Computed values

Crystal; System; Theory; Remark; Calculated electron-induced band gap change in the pristine host (jellium model, equal carrier density) [eV]; Absorption-edge upshift ΔE (undoped host + jellium, same electron concentration n) [eV]; Optical effective mass for the same electron doping modelled by a uniform neutralising background instead of dopants [m_e]; Drude plasma frequency of the pristine host with the same electron concentration and a uniform compensating background [eV]
SnO2 (P42/mnm) doped on the O site at an atomic ratio H/(H + O) = 1.56% (8.6×10²⁰ cm⁻³); periodic array of neutral dopants, at the undoped r2SCAN lattice, no spin-orbit coupling; LAK on r2SCAN geometries; the same calculation in HSE06 missed its lab check; -0.001; 1.239; 0.381; 1.77